First-principles data

Compound & Space group & System & measured & Method & Remark & Electron effective mass [mₑ] \\
\hline
Bi2LaGaO6 & R3, #146 & - & - & PBEsol & - & 0.93 \\
SrTaBiO6 & P312 & - & - & mBJ & - & 0.77 \\
Sr2HfPtO6 & C2/m, #12 & under 5 GPa & - & SOGGA & doubtful & 0.48 \\
C16H12N2O8PtS4 & P-1, #2 & under 4 GPa & - & r2SCAN+D3(BJ) & - & 1.07 \\
Cs2NaRhF6 & Fm-3m, #225 & - & - & PBEsol & - & 1.87 \\
Li7TaO6 & R3, #146 & applied [11-20]–[1-100] shear of +4.5% & - & vdW-DF-C09 & doubtful & 2.25 \\
SbB3N4 & Cm & on the lattice of AlB3N4 & - & r2SCAN+rVV10 & - & 0.60 \\
Ba2SrAl2As4 & C2/m, #12 & - & - & r2SCAN & - & 0.31 \\
PbH3Cl & Cmc2_1, #36 & - & - & TASK & - & 0.64 \\
tetragonal perovskite SrHfO3 & - & +1.5% axial strain in the [110] direction & - & HSE06 & - & 0.58 \\
LuNbO4 & I4_1/a, #88 & at the lattice parameters of LuBiO4 & - & r2SCAN & - & 2.18 \\
Pb2CdZnO2S2 & P3m1, #156 & - & - & r2SCAN+rVV10 & doubtful & 0.39 \\
tetragonal Zn2TiO4 & - & ε_biax = +0.75% in the (001) plane & - & PBEsol & - & 1.48 \\
RbLiZnTe2 & I-4m2 & - & - & PBEsol & - & 0.16 \\
CaGeO3 wollastonite & P-1, #2 & ε_biax = +2.4% in the (001) plane & - & r2SCAN & - & 0.45 \\
Sn4TeS7 & P3m1, #156 & (0001) plane strained biaxially by +3%, remaining dimensions unchanged & - & r2SCAN+rVV10 & - & 0.48 \\
BeZnSn2As4 & I-42m & - & - & HLE17 & - & 0.05 \\
NaLaIn2I6 & R3 & - & - & PBEsol & doubtful: two programs disagree under PBEsol & 3.95 \\
C6Cl8O4 & P-1, #2 & - & - & r2SCAN+rVV10 & - & 5.54 \\
Sr2OTe & P4/nmm & at 4 GPa & - & r2SCAN & - & 0.34 \\
C6H2B2Cl2O4 & P-1, #2 & under 2 GPa & - & PBEsol+D3(BJ) & - & 1.50 \\
Hf2Sn3Se10 & P-3m1, #164 & - & - & MS-B86bl & - & 0.40 \\
C22H10Cl4N2 & P-1, #2 & under 1.5 GPa & - & r2SCAN+rVV10 & - & 1.48 \\
2H-ZnSe & - & under uniaxial strain of +3% in the [11-20] direction, other dimensions fixed & unstrained ZnSe (F-43m): electron mass 0.137 m_e (bare mass, polaron effect removed, cyclotron resonance) & r2SCAN & - & 0.12 \\
C40H42 & P-1 & at 1 GPa & - & rVV10 & - & 2.74 \\
CH3N3O2S & P-1 & +2% uniaxial strain along [001] & - & r2SCAN+D3(BJ) & - & 4.84 \\
C10H5Cl2NO2 & P-1, #2 & under 2 GPa & - & LDA & doubtful & 6.14 \\
C6F4S4 & P2_1/c, #14 & - & - & rVV10 & - & 1.35 \\
PbGe2H6 & C2/m, #12 & - & - & r2SCAN & doubtful: the gap is so narrow that the bands may be inverted & 0.19 \\
CsCrSe2 & R-3m, #166 & - & - & PBEsol & doubtful & 0.50 \\
SrAsH & R3m, #160 & (0001) plane strained biaxially by +1.5%, remaining dimensions unchanged & - & r2SCAN+rVV10 & - & 0.38 \\
In2AlPAs2 & P3m1 & at 3 GPa & - & PBEsol & - & 0.06 \\